Formula & Case & Method & Remark & Equilibrium charge state for any Fermi level position in the Ge gap [e] \\
\hline
Ge DB backed by three O atoms near the Ge(001)/GeO$_2$ interface & 3.6 Å into the amorphous GeO2 from interface 2 & r2SCAN meta-GGA & one site in one model; shallow levels aren't counted & 0.00 \\
Si dangling bond (backed by two O and one Ge) with added Cl near the interface of SiO2 on Ge(001) & 1.1 Å into the amorphous SiO2 from interface 2 & r2SCAN meta-GGA & one site in one model; shallow levels aren't counted; a lower structure may be missing & 0.00 \\